DFT results

compound & space group & method & bulk modulus B [GPa] \\
\hline
Hf9N8Te8 & Pmm2 & r2SCAN & 44 \\
CsY3Te4 & R3m & r2SCAN+rVV10 & 43 \\
RbCa$_{23}$Zr$_3$TaO$_{32}$ & Amm2, #38 & r2SCAN & 105 \\
CoSn-type PtTl & - & r2SCAN & 113 \\
YF$_3$ & P-3c1, #165 & r2SCAN+rVV10 & 142 \\
Tb$_2$Ge$_2$O$_7$ & P1, #1 & r2SCAN+rVV10 & 136 \\
AgInSiS4 & I-4 & r2SCAN & 38 \\
AlB2-type YB$_2$ & P6/mmm, #191 & r2SCAN+rVV10 & 170 \\
Mg$_{19}$TiO$_{20}$ & Cmmm, #65 & r2SCAN & 167 \\
SrPdSe & Cmcm & r2SCAN & 47 \\
Ge$_2$MoO$_6$ & C2/c, #15 & r2SCAN+U & 81 \\
Ta$_{16}$Os$_{16}$Ir$_{16}$Zn$_{15}$Al & I-43m, #217 & r2SCAN & 279 \\
PbMg$_{31}$Zn$_8$O$_{40}$ & I4/m, #87 & r2SCAN & 167 \\
HfTa$_5$N$_{10}$ & Amm2, #38 & r2SCAN & 243 \\
SmRh$_2$Si$_2$ & I4/mmm, #139 & r2SCAN & 159 \\
Ca$_2$SnTe$_3$ & I4/mmm, #139 & r2SCAN & 41 \\
Zr$_2$Fe$_3$Ni & P-43m, #215 & r2SCAN & 136 \\
TeSeO$_4$ & Pca2$_1$, #29 & r2SCAN+rVV10 & 37 \\
Sn$_8$W$_8$O$_{33}$ & P1, #1 & r2SCAN+U & 72 \\
Ni$_4$B$_2$P & Pnma, #62 & LDA & 257 \\
ScZr5ZnSb & Immm & r2SCAN & 98 \\
Ag2ZnSnS4 & I-4 & r2SCAN+rVV10 & 65 \\
NaLi4Mg4Zn5BeAl5Te20 & I-4 & r2SCAN & 38 \\
Pd3B & Pnma & r2SCAN & 192 \\